Simulation summary

gaseous ScCl2, name: scandium dichloride / PBE0-D3(BJ)//ωB97X-D3(BJ) (remark: not checked against measurements; not a one-electron transition, so may not be a spectrum's first strong band) / E(neutral) − E(anion) with both at the neutral equilibrium geometry 1.49 eV / VDE (anion) 1.49 eV
gaseous Ir(hfac)(C2H4), name: (ethylene)(hexafluoroacetylacetonato)iridium / r²SCAN-D4//ωB97X-D3(BJ) (remark: not checked against measurements; an electronic state is unsure) / E(neutral) − E(anion) with both at the neutral equilibrium geometry 1.71 eV
gaseous NiHI, name: hydridoiodonickel / r²SCAN-D4//ωB97X-D3(BJ) (remark: not checked against measurements; an electronic state is unsure; probably a little low, as the bonds to iodine come out too short) / E(neutral) − E(anion) with both at the neutral equilibrium geometry 2.24 eV
gaseous Cr(CO)4, name: tetracarbonylchromium / PBE0-D3(BJ)//ωB97X-D3(BJ) (remark: not checked against measurements) / E(neutral) − E(anion) with both at the neutral equilibrium geometry 1.56 eV / adiabatic electron affinity EA_ad 1.81 eV / VDE (anion) 2.01 eV
gaseous CBr3I, name: tribromoiodomethane / PBE0-D3(BJ)//ωB97X-D3(BJ) (remark: not checked against measurements) / E(neutral) − E(anion) with both at the neutral equilibrium geometry 1.17 eV / adiabatic electron affinity EA_ad 1.96 eV / VDE (anion) 2.80 eV
gaseous AsHI, name: hydridoiodoarsenic / r²SCAN-D4//ωB97X-D3(BJ) (remark: not checked against measurements; probably a little low, as the bonds to iodine come out too short) / E(neutral) − E(anion) with both at the neutral equilibrium geometry 1.48 eV / VDE (anion) 1.62 eV
gaseous CuF(NH2), name: amidofluorocopper / B2GP-PLYP-D3(BJ)//ωB97X-D3(BJ) (remark: not checked against measurements; the double hybrid and the other functionals disagree) / E(neutral) − E(anion) with both at the neutral equilibrium geometry 3.11 eV / adiabatic electron affinity EA_ad 3.24 eV
gaseous LaF, name: lanthanum monofluoride / r²SCAN-D4//ωB97X-D3(BJ) (remark: not checked against measurements) / E(neutral) − E(anion) with both at the neutral equilibrium geometry 0.72 eV / adiabatic electron affinity EA_ad 0.70 eV / VDE (anion) 0.79 eV
gaseous TiF2, name: titanium difluoride / B2GP-PLYP-D3(BJ)//ωB97X-D3(BJ) (remark: not checked against measurements; spin-contaminated) / E(neutral) − E(anion) with both at the neutral equilibrium geometry 0.84 eV
gaseous CuH(dmap), name: (1-dimethylamino-2-propoxo)hydridocopper / r²SCAN-D4//ωB97X-D3(BJ) (remark: not checked against measurements; the double hybrid and the other functionals disagree) / E(neutral) − E(anion) with both at the neutral equilibrium geometry 1.12 eV / VDE (anion) 2.11 eV
gaseous RuO3F, name: fluorotrioxoruthenium / ωB97M-V//ωB97X-D3(BJ) (remark: not checked against measurements; unsure, as CCSD(T) disagrees) / E(neutral) − E(anion) with both at the neutral equilibrium geometry 3.23 eV / adiabatic electron affinity EA_ad 3.70 eV
gaseous MoF(NH2), name: amidofluoromolybdenum / B2GP-PLYP-D3(BJ)//ωB97X-D3(BJ) (remark: not checked against measurements; spin-contaminated) / E(neutral) − E(anion) with both at the neutral equilibrium geometry 0.59 eV
gaseous SbI3, name: antimony triiodide / ωB97M-V//ωB97X-D3(BJ) (remark: not checked against measurements; probably a little low, as the bonds to iodine come out too short) / E(neutral) − E(anion) with both at the neutral equilibrium geometry 1.02 eV / VDE (anion) 3.72 eV
gaseous ScCl2I, name: dichloroiodoscandium / ωB97M-V//ωB97X-D3(BJ) (remark: not checked against measurements; probably a little low, as the bonds to iodine come out too short) / E(neutral) − E(anion) with both at the neutral equilibrium geometry 1.79 eV / VDE (anion) 2.33 eV
gaseous MoO2F2, name: difluorodioxomolybdenum / B2GP-PLYP-D3(BJ)//ωB97X-D3(BJ) (remark: not checked against measurements) / E(neutral) − E(anion) with both at the neutral equilibrium geometry 0.74 eV / adiabatic electron affinity EA_ad 1.85 eV / VDE (anion) 2.44 eV
gaseous SnClI3, name: chlorotriiodotin / PBE0-D3(BJ)//ωB97X-D3(BJ) (remark: not checked against measurements; probably a little low, as the bonds to iodine come out too short) / E(neutral) − E(anion) with both at the neutral equilibrium geometry 1.79 eV / VDE (anion) 3.17 eV
gaseous RuO2F, name: fluorodioxoruthenium / B2GP-PLYP-D3(BJ)//ωB97X-D3(BJ) (remark: not checked against measurements) / E(neutral) − E(anion) with both at the neutral equilibrium geometry 2.33 eV / adiabatic electron affinity EA_ad 2.90 eV / VDE (anion) 2.90 eV
gaseous CrS3, name: chromium trisulfide / B2GP-PLYP-D3(BJ)//ωB97X-D3(BJ) (remark: not checked against measurements; not a one-electron transition, so may not be a spectrum's first strong band) / E(neutral) − E(anion) with both at the neutral equilibrium geometry 3.32 eV / VDE (anion) 3.54 eV
gaseous NiCp2, name: bis(cyclopentadienyl)nickel / r²SCAN-D4//ωB97X-D3(BJ) (remark: not checked against measurements) / E(neutral) − E(anion) with both at the neutral equilibrium geometry 0.00 eV / adiabatic electron affinity (rearranged anion) 0.46 eV / anion vertical detachment energy (after anion rearrangement) 1.39 eV
gaseous FeOCl2, name: dichlorooxoiron / CCSD(T)//ωB97X-D3(BJ) (remark: not checked against measurements; spin-contaminated) / E(neutral) − E(anion) with both at the neutral equilibrium geometry 3.47 eV
gaseous GeClI3, name: chlorotriiodogermane / B2GP-PLYP-D3(BJ)//ωB97X-D3(BJ) (remark: not checked against measurements; probably a little low, as the bonds to iodine come out too short) / E(neutral) − E(anion) with both at the neutral equilibrium geometry 1.54 eV / VDE (anion) 2.99 eV
gaseous Ru(PMe3), name: (trimethylphosphine)ruthenium / ωB97M-V//ωB97X-D3(BJ) (remark: not checked against measurements; spin-contaminated) / E(neutral) − E(anion) with both at the neutral equilibrium geometry 0.14 eV / VDE (anion) 0.29 eV
gaseous PtBr(CO), name: bromo(carbonyl)platinum / CCSD(T)//ωB97X-D3(BJ) (remark: not checked against measurements; includes a large, rough spin-orbit shift) / E(neutral) − E(anion) with both at the neutral equilibrium geometry 3.57 eV / adiabatic electron affinity EA_ad 3.77 eV
gaseous Ir(CO)(NO), name: carbonyl(nitrosyl)iridium / r²SCAN-D4//ωB97X-D3(BJ) (remark: not checked against measurements) / E(neutral) − E(anion) with both at the neutral equilibrium geometry 1.25 eV / VDE (anion) 1.81 eV
gaseous GeFI2, name: fluorodiiodogermyl radical / B2GP-PLYP-D3(BJ)//ωB97X-D3(BJ) (remark: not checked against measurements; probably a little low, as the bonds to iodine come out too short) / E(neutral) − E(anion) with both at the neutral equilibrium geometry 2.91 eV / VDE (anion) 4.00 eV
gaseous ZrClI, name: chloroiodozirconium / ωB97M-V//ωB97X-D3(BJ) (remark: not checked against measurements; probably a little low, as the bonds to iodine come out too short) / E(neutral) − E(anion) with both at the neutral equilibrium geometry 1.49 eV
gaseous RuO2I, name: iododioxoruthenium / ωB97M-V//ωB97X-D3(BJ) (remark: not checked against measurements; probably a little low, as the bonds to iodine come out too short) / E(neutral) − E(anion) with both at the neutral equilibrium geometry 3.36 eV / VDE (anion) 3.71 eV
gaseous Cu(OAc), name: (acetato)copper / r²SCAN-D4//ωB97X-D3(BJ) (remark: not checked against measurements) / E(neutral) − E(anion) with both at the neutral equilibrium geometry 1.08 eV / adiabatic electron affinity (rearranged anion) 1.37 eV / anion vertical detachment energy (after anion rearrangement) 2.14 eV
gaseous IrS3, name: iridium trisulfide / r²SCAN-D4//ωB97X-D3(BJ) (remark: not checked against measurements) / E(neutral) − E(anion) with both at the neutral equilibrium geometry 3.05 eV / adiabatic electron affinity EA_ad 3.16 eV / VDE (anion) 3.21 eV
gaseous SiFClI2, name: chlorofluorodiiodosilane / r²SCAN-D4//ωB97X-D3(BJ) (remark: not checked against measurements) / E(neutral) − E(anion) with both at the neutral equilibrium geometry 0.25 eV / adiabatic electron affinity EA_ad 1.62 eV / VDE (anion) 2.78 eV
gaseous VI2, name: vanadium diiodide / ωB97M-V//ωB97X-D3(BJ) (remark: not checked against measurements; probably a little low, as the bonds to iodine come out too short) / E(neutral) − E(anion) with both at the neutral equilibrium geometry 1.93 eV / VDE (anion) 2.18 eV
gaseous Rh(OH), name: hydroxorhodium / CCSD(T)//ωB97X-D3(BJ) (remark: not checked against measurements; not a one-electron transition, so may not be a spectrum's first strong band) / E(neutral) − E(anion) with both at the neutral equilibrium geometry 1.07 eV